Calculated properties

Within r²SCAN, a neutral La vacancy defect in Ag1 La1 Zn2 (Fm3̄m) (32-atom simulation cell, with respect to the elemental phases) (remark: doubtful) is found to have a formation energy of 0.93 eV.
Within r²SCAN, Nb replacing Ti in NiAs-type TiSe (P6₃/mmc) (sublattice concentration 1/18) is found to have a density of states within about 0.4 eV of the Fermi level of 0.670 states/eV per atom.
A neutral Pd vacancy defect (site 2 of 4) in Mg2 Pd9 Ti1 (P4/mmm) (48-atom simulation cell, with respect to the elemental phases) was studied in HSE (remark: doubtful: it includes the strain energy of another functional's geometry), where its formation energy equals 1.41 eV.
Within GGA-PBEsol, Li replacing Zn in Mg2 O3 Zn1 (P4₂/mmc) (sublattice concentration 1/4) is found to have a calculated widest gap near the Fermi level of 2.306 eV and a calculated gap between filled and empty levels of 0.000 eV.
The (110) face of Au1 Mg1 Y2 (P4/mmm) (slab thickness = 7.8 Å) was studied in HSE (remark: doubtful: it includes the strain energy of another functional's geometry), where its surface energy equals 1.07 J/m².
Ni replacing vanadium in palmierite-type Sr₃V₂O₈ (sublattice concentration 1/4) was studied in HSE (remark: doubtful: the cell's symmetry or starting geometry may have kept it from a lower structure), where its calculated gap between filled and empty levels equals 0.234 eV.
Within r²SCAN, As1 Li1 Mg1 (F4̄3m) is found to have a bulk modulus of 50 GPa.
Within r²SCAN, Ag7In6 (R-3m) (remark: doubtful) is found to have a density of states within about 0.4 eV of the Fermi level of 0.337 states/eV per atom.
Within r2SCAN+D3(BJ), Hf2SSe3 (Pmn21) is found to have a hole mass (harmonic mean over directions) of 0.299 m_e.
The (112̄0) face of Al2 In2 N3 P1 (P3m1) (slab thickness = 8.5 Å) was studied in HSE (remark: doubtful: it includes the strain energy of another functional's geometry), where its surface energy equals 0.30 J/m².
Within GGA-PBEsol, Cu10 In1 Sn1 Zn8 (I4/mmm) is found to have a density of states within about 0.4 eV of the Fermi level of 0.225 states/eV per atom and a highest zone-centre vibration of the computed cell of 225.8 cm⁻¹.
The (010) face of N2 S2 Se1 Y4 (C2/m) (slab thickness = 7.6 Å) was studied in HSE, where its surface energy equals 1.14 J/m².